formula & space group & functional & nearest neighbours (Sn–O) [Å] & nearest neighbours (Ca–O) [Å] \\
\hline
Ca$_2$Sn$_3$O$_8$ & P6$_3$mc & r2SCAN meta-GGA & 2.05 & 2.20 \\